Calculated properties

Calculations on Sc2ZnGeO6 (space group R3) (+1.8% shear strain between [11-20] and [1-100]) with HSE06 hybrid DFT yield a calculated energy band gap of 5.28 eV.